DFT results

AlB2-type VB2 (space group P6/mmm), neutral interstitial carbon, 24-site supercell, μ_B at the B-rich limit; PBEsol; formation energy: 5.85 eV
ZrNi6Al (space group P4/mmm), copper substituting for nickel (next to 4 Al and 8 Ni), 1 in every 24 substituted; r2SCAN; lattice constant a: 3.675 Å; lattice constant c: 7.047 Å; mean distance from the doped site to its 12 nearest neighbours: 2.526 Å; change in volume per atom: 0.295 %
Ga2Al5PAs6 (space group Cm), neutral P-on-Ga antisite (next to 3 As and 1 P), 28-atom cell; HSE06; calculated widest gap near the Fermi level: 0.567 eV; calculated gap between filled and empty levels: 0.400 eV
Ti3AlC (space group R-3m), Tl substituting for Al, 1 in 7; PET-OMat-S (machine-learned potential); substitution energy: 0.70 eV
Ta2Nb2V3C7 (space group R-3m); HSE06; density of states within about 0.4 eV of the Fermi level: 0.347 states/eV per atom
AgTaS3 (space group Cmcm); MS-PBEl (remark: doubtful: it includes the strain energy of another functional's geometry); formation energy: -0.57 eV/atom
(11-20) Hg2Zn2SeTe3 surface (space group P3m1), 8.7 Å slab; HSE06 (remark: doubtful: it includes the strain energy of another functional's geometry); surface energy: 0.14 J/m2
Sc4Ge2O (space group I4/mmm); r²SCAN+rVV10; density of states within about 0.2 eV of the Fermi level: 1.010 states/eV per atom
In6Ga2As5Sb3 (space group Cm), neutral vacant antimony site (site 1 of 3), relative to the pure elements, supercell of 32 atoms; PBEsol; formation energy: 1.94 eV
(10-10) ScHfP2 surface (space group R-3m), 5.3 Å slab; MS0 (remark: doubtful: it includes the strain energy of another functional's geometry); surface energy: 1.98 J/m2
TaV2Ru (space group F-43m); TM (remark: doubtful: it includes the strain energy of another functional's geometry); formation energy: -0.25 eV/atom
Mo3S4Te2 (space group Cm); vdW-DF2 (remark: doubtful); electron effective mass: 0.98 m_e
(010) Sr5CaO6 surface (space group C2/m), 10.8 Å slab; r²SCAN+D3(BJ); electron affinity: 0.92 eV
(0001) CuZnAs surface (space group P-3m1), 7.2 Å slab; WC (remark: doubtful: it includes the strain energy of another functional's geometry); surface energy: 0.47 J/m2
InGaAs2 (space group Amm2); r2SCAN; density of states within about 0.4 eV of the Fermi level: 0.314 states/eV per atom
La5Au (space group P4/mmm); PBEsol; lowest optical phonon at the zone centre (negative if imaginary): 38.98 cm⁻¹
A15 V3Ir (space group Pm-3n); HSE12s; density of states within about 0.4 eV of the Fermi level: 0.413 states/eV per atom
CaWO4 (space group C2/c); HSE06; calculated widest gap near the Fermi level: 5.825 eV; calculated gap between filled and empty levels: 5.825 eV
zinc blende ZnO, cobalt substituting for zinc, 1 in every 16 substituted; PBEsol+SOC; net spin moment of the cell: 3.071 μB; largest spin moment on one atom: 2.495 μB; largest orbital moment on one atom, in size: 0.168 μB
(100) IrIn3 surface (space group Pnma), 11.2 Å slab; r²SCAN+D3(BJ)-ATM; work function: 4.37 eV
(100) Hf2ZnSi surface (space group P2_1/m), 9.9 Å slab; BEEF-vdW (remark: doubtful: it includes the strain energy of another functional's geometry); surface energy: 1.99 J/m2
NbWOs6 (space group P-3m1); PBEsol; calculated band gap: 0.00 eV
ScSbSe2Te, sheet; r2SCAN (remark: doubtful); electron affinity: 3.80 eV
KFeFCl2 (space group P4/mmm); PBE0 (remark: doubtful); calculated widest gap near the Fermi level: 4.919 eV
Cr2Rh3Zn (space group P4/mmm); PBEsol; density of states within about 0.2 eV of the Fermi level: 1.072 states/eV per atom; spin polarisation near the Fermi level: 81.23 %; largest spin moment on one atom: 2.228 μB
In2Ga2SeTe3 (space group P3m1); SCAN; calculated widest gap near the Fermi level: 0.293 eV; calculated gap between filled and empty levels: 0.293 eV
(10-10) Fe2Co2PtNi surface (space group P-3m1), 7.0 Å slab; MACE-MPA-0 (machine-learned potential) (remark: doubtful: the cells may differ in a second way, such as a distortion that only some of them made, so their differences needn't come from the stated change); surface energy: 1.83 J/m2
(001) β-OsP4 surface (space group P-1), 4.7 Å slab; TASK; calculated band gap: 0.00 eV [experimental value: bulk OsP4 (h, triclinic, P-1): band gap = 0.6 eV (powder, 450 to 500 K, thermal gap, twice the resistivity activation energy, resistivity vs temperature)]
(010) Co7Ga3 surface (space group C2/m), 6.0 Å slab; PBEsol; work function: 4.96 eV
NbWS2Se2 (space group C2/m), sheet, 1-layer slab; r²SCAN+SOC; density of states within about 0.2 eV of the Fermi level: 0.457 states/eV per atom
CsPbInBrCl5 (space group P1); WC (remark: doubtful: it includes the strain energy of another functional's geometry); energy of mixing from CsPbInCl6 and CsPbInBr6 in the P312 structure: -1.645 meV/atom
ZrInTe (space group I4/mmm); PBEsol; lowest optical phonon at the zone centre (negative if imaginary): 82.68 cm⁻¹